Calculated properties

Formula; Space group; Method; Remark; Effective mass of electrons [mₑ]
AuCsBr2I; I4/mmm; DFT (r2SCAN); doubtful; 0.28